At the DFT-r2SCAN level, F on As's site in cubic BAs in F-43m shows a unpaired electrons (charge +1) of 1, a unpaired electrons (charge 0) of 0.0, a unpaired electrons (charge -1) of 1, a local moment on the F atom (charge +1, in its PAW sphere) of 0.02 μB and a local moment on the F atom (charge -1, in its PAW sphere) of 0.03 μB. According to DFT-r2SCAN, Cl trapped at a vacancy of Au in AuAl2 in Fm-3m (Cl next to 8 Al) has a Bader charge of Cl of -1.05 e and a Bader volume of Cl of 26.5 Å³. According to DFT-HSE06, the complex formed by hydrogen at an interstitial site and hydrogen at an interstitial site in m-hafnium oxide (charge +1, spin 1/2, about C1 symmetry, nucleus: H with 1 O at 0.98 Å and 1 Hf at 2.37 Å, part of the defect, 3.11 Å from the atom with the most spin) (remark: this charge is never the stable one) has a principal ¹H hyperfine value (smallest in size) of -0.71 MHz, a principal ¹H hyperfine value (middle in size) of -0.89 MHz and a principal ¹H hyperfine value (largest in size) of 2.82 MHz. At the LC-ωPBE-D3(BJ)/SMD//B3LYP-D4 with no outer waters level, the aqueous conversion of [Mn(HO2)2(H2O)4]⁺ (octahedral, quintet, ligand bound by 2 O, protonated at O ×2) to [Mn(HO2)2(H2O)3]⁺ (square pyramidal, quintet, ligand bound by 2 O, protonated at O ×2) (balanced by liquid water; ligand, in any protonation state: peroxide) (remark: not checked against measurements) shows a standard Gibbs energy change at 25 °C of 9.7 kJ/mol. According to transition-state theory on r2SCAN+rVV10, the reaction Ru(C5H5)* + H2 → RuH* + CpH on hydroxylated monoclinic ZrO2(-111), with 4.5 bridging OH per nm², carrying the product of O-H* + RuCp2 → O-Ru(C5H5)* + CpH (surface cell area 1.33 nm², p = 10 Pa) (remark: not checked against measurements; a lower path may exist; the precursor's own reaction is doubtful; with estimated vibrations) has a log10 of the prefactor of the reaction from the adsorbed state in s⁻¹ (250 °C) of 11.2 and a log10 of the rate constant of the reaction from the adsorbed state in s⁻¹ (250 °C) of -9.4. According to PBEsol on HSE06 geometries, W on In's site next to a vacancy of Ga in InGaZnO4 in P2/m (Ga and Zn ordered in rows, charge +2, spin 1, on the In site with 6 O at a mean 2.19 Å, about C1 symmetry, nucleus: In with 6 O at 2.11 to 2.29 Å, 4.99 Å from the atom with the most spin) has a quadrupole coupling eQVzz/h of ¹¹⁵In of 207 MHz and a net spin on the atom (in its Voronoi cell) of -0.001 electrons. At the optB88-vdW//r2SCAN+rVV10 level, an inhibitor layer of aniline (bound by aniline + Cl* → C6H6N* + HCl) on Si(100)-(2×1), with one Cl on each dimer atom (1.18 nm² cell) (remark: r2SCAN+rVV10 missed its lab check on layers' densities and losses; this layer may not form) shows a saturation coverage (until sites run out or further molecules gain over 0.5 eV less than the first) of 3.4 molecules per nm². According to DFT-HSE06, the complex formed by hydrogen at an interstitial site and a vacancy in germanium-I (total magnetic moment 1 μB for q = -2 and 0 μB for q = -3) (remark: less sure for a partly filled level; such values missed their lab check) has a relaxation energy (charge -2, from the geometry of charge -3) of 0.05 eV, a Huang Rhys factor (charge -2, from the geometry of charge -3) of 3.9, an effective phonon energy (charge -2, along the -2/-3 configuration coordinate) of 13 meV, a relaxation energy (charge -3, from the geometry of charge -2) of 0.06 eV, a Huang Rhys factor (charge -3, from the geometry of charge -2) of 4.0 and an effective phonon energy (charge -3, along the -2/-3 configuration coordinate) of 14 meV. According to LAK on r2SCAN geometries, an O atom (bonded to 3 In at 2.05 to 2.21 Å) in amorphous 10:1:1 indium-gallium-zinc oxide (quenched structure 3, no defects) (remark: such values missed their lab check; a learned potential made the glass) has a quadrupole coupling C_Q of ¹⁷O of 5.29 MHz. At the PBE0-D3(BJ)//ωB97X-D3(BJ) level, gaseous InH3(C2H4) (name: (ethylene)trihydridoindium) (remark: not checked against measurements) shows a vertical ionization energy of 9.80 eV, an adiabatic ionization energy (the cation is rearranged) of 7.29 eV, an adiabatic electron affinity of 0.60 eV and an anion vertical detachment energy of 1.81 eV. According to r2SCAN-D4//ωB97X-D3(BJ), the gas-phase EI fragmentation pathway GeCl2Br + e⁻ → GeCl2 + Br⁺ + 2e⁻ (remark: not checked against measurements) has a thermochemical threshold energy at 0 K of 13.43 eV. At the r2SCAN-D4//ωB97X-D3(BJ) level, the abstraction MoOCl3(g) + CH3(g) → MoOCl2(g) + CH3Cl(g) (remark: the same calculation in ωB97M-V missed its lab check on activation energies) shows an activation enthalpy at 298 K (from separated reactants, triplet path) of 13.5 kJ/mol. According to PBE0-D3(BJ)/SMD//B3LYP-D4, aqueous-phase oxidative attack of H2O2 on the Ge–Ge bond of a GeHF2-GeH3 cluster representing germanium (with 3 extra water molecules treated explicitly, 1 mol L⁻¹ etchant, oxidation via a multistep mechanism) (remark: this method missed its lab check) has a Gibbs energy of the reactant complex relative to the separated reactants (25 °C) of 25.3 kJ/mol, a Gibbs energy of the first transition state relative to the separated reactants (Ge-O forms and 2 H transfers, 25 °C) of 56.2 kJ/mol, a Gibbs energy of the intermediate relative to the separated reactants (adduct, 25 °C) of 44.5 kJ/mol, a Gibbs energy of the second transition state relative to the separated reactants (Ge-O forms, Ge-Ge breaks, O-O breaks and H transfer, 25 °C) of 104.5 kJ/mol and a Gibbs energy of the product complex relative to the separated reactants (25 °C) of -338.7 kJ/mol. At the ωB97M(2)//PBE0-D3(BJ) level, the gas-phase reaction cyclo[CH(CH2CH3)CH2CH2CH2CH2] → cyclo[CH2CH2CH2CH2CH] + C2H5 shows a reaction enthalpy at 298 K of 360.7 kJ/mol. According to B2GP-PLYP-D3(BJ)//ωB97X-D3(BJ), the gas-phase electron-impact dissociative ionization CaO + e⁻ → Ca⁺ + O + 2e⁻ (remark: not checked against measurements) has a thermochemical threshold energy at 0 K of 9.88 eV. According to ωB97M-V//ωB97X-D3(BJ), the gas-phase dissociative ionization e⁻ + SnCl2Br2 → SnCl2Br⁺ + Br + 2 e⁻ (remark: not checked against measurements) has a thermochemical threshold energy at 0 K of 11.45 eV. At the LAK with a full core hole on r2SCAN geometries level, an O atom (neighbours In at 2.02 Å (which has 5 O), In at 2.14 Å (6 O), In at 2.14 Å (6 O)) in amorphous 2:1:1 indium-gallium-zinc oxide (pristine, quenched model 2, 1 eV broadening, energies calibrated against the measured ZnO peak) (remark: not checked against measurements; a learned potential made the glass) shows a peak cross-section of the O K-edge absorption (1st of 4 peaks) of 0.85 Mb, a peak cross-section of the O K-edge absorption (2nd of 4 peaks) of 0.74 Mb, a peak cross-section of the O K-edge absorption (3rd of 4 peaks) of 0.70 Mb and a peak cross-section of the O K-edge absorption (4th of 4 peaks) of 0.39 Mb. According to a collision-limit estimate on r2SCAN-D4//PBE0-D3(BJ), the gas-phase reaction BMe2(StBu) → BMe2 + StBu (remark: not checked against measurements) has a log10 of an upper bound on the high-pressure rate constant in s⁻¹ (200 °C) of -26.3, a log10 of an upper bound on the high-pressure rate constant in s⁻¹ (300 °C) of -18.3 and a log10 of an upper bound on the high-pressure rate constant in s⁻¹ (400 °C) of -12.6. According to HISS, an interstitial O2 molecule in amorphous In-Zn oxide (In:Zn = 1:1) (mean over sites beside voids, Fermi level at the conduction band minimum, against O2 gas) (remark: a learned potential made the glass; not checked against measurements, and a related check on crystals missed; without dispersion) has a formation energy (charge 0) of 1.61 eV, a formation energy (charge -1) of 0.46 eV and a formation energy (charge -2) of -0.28 eV. According to TASK on r2SCAN geometries, the (110) antiphase boundary in cubic gallium antimonide (GaSb) in F-43m (εxx = εyy = +2% with x and y in the plane, one per 30 Å in a periodic cell) (remark: not checked against measurements) has a calculated band gap narrowing of 0.152 eV, a valence band edge relative to the perfect crystal's of 0.148 eV and a conduction band edge relative to the perfect crystal's of -0.004 eV. According to r2SCAN+rVV10, tetrakis(dimethylamido)hafnium adsorbed on a full inhibitor layer of pivalic acid (bound by tBuCOOH → C5H9O2* + ½ H2; 3.8 per nm²) on bare Ru(0001) (1.57 nm² cell) has a shortest distance from the molecule's H to an inhibitor's H of 2.19 Å, a height of the precursor's Hf above the undisturbed layer's top heavy atom of 3.6 Å and a net Bader charge of the adsorbed molecule of 0.01 e. According to r2SCAN + dilute-defect thermodynamics with r2SCAN vibrations, aluminum on the scandium site in cubic scandium trialuminide (Al3Sc) in Pm-3m (remark: not checked against measurements) has a log10 of the equilibrium concentration per lattice site at 400 °C (stoichiometric crystal) of -13.1, a log10 of the equilibrium concentration per lattice site at 400 °C (0.2 at.% excess Al) of -3.5 and a log10 of the equilibrium concentration per lattice site at 400 °C (0.2 at.% excess Sc) of -22.2. At the DFT-PBEsol level, CsCl-type CuSc (remark: not checked against measurements) shows a Fermi surface area summed over both spins of 32.1 Å⁻², a mean Fermi velocity of 5.35 ×10⁵ m/s and a density of states at the Fermi level of 0.628 states/(eV atom). According to optB88-vdW//rev-vdW-DF2, surface-bound MoF3 on (001)-oriented, Mo/N-terminated beta-phase Mo2N (remark: the same calculation in rev-vdW-DF2 missed its lab check) has an adsorption energy (negative if bound) of -4.73 eV and a formation energy (against Mo(s), HF(g) and H2(g)) of -3.56 eV.